r2SCAN+SOC gives La2AsTe [R-3m] a DOS near E_F (about ±0.4 eV) of 0.425 states/eV per atom.